Computed values

r²SCAN+rVV10 gives amorphous Sb15Se75Te10 (remark: a learned potential made the glass) a harmonic heat capacity (100 K) of 0.211 J/(g K), a harmonic heat capacity (150 K) of 0.241 J/(g K), a harmonic heat capacity (200 K) of 0.255 J/(g K), a harmonic heat capacity (250 K) of 0.262 J/(g K), a harmonic heat capacity (300 K) of 0.266 J/(g K) and a harmonic heat capacity (400 K) of 0.270 J/(g K).